DFT results

We ran PBEsol on GeTi2 (I4/mcm, no. 140) (lattice fixed to that of Hf2Ge) and found that its DOS within ~0.2 eV of E_F is 0.674 states/eV per atom.
We ran PBEsol on AuPtSi2Sr (I-4m2, no. 119) and found that its DOS within ~0.2 eV of E_F is 0.470 states/eV per atom, its Voigt–Reuss–Hill shear modulus is 46.02 GPa, its E_Hill is 120.8 GPa, its elastic stiffness constant C11 is 176.4 GPa, its elastic stiffness constant C12 is 55.90 GPa and its elastic stiffness constant C13 is 82.67 GPa.